1. Ta2N (P-31m), He trapped at a vacancy of Ta, He next to 3 N: r2SCAN meta-GGA shortest He-N interatomic distance 2.21 Å, off-center displacement of He from the vacancy at the nearest ideal Ta site 0.03 Å